First-principles data

monoclinic LiVMoO6 (#8) by r2SCAN+U -> E_f -2.18 eV per atom
ramsdellite titanium dioxide by the study of doping limits (r2SCAN, against HSE06's band edges) -> E_pin(p-type) − E_VBM 2.08 eV, n-type Fermi-level pinning position below the conduction band edge 0.31 eV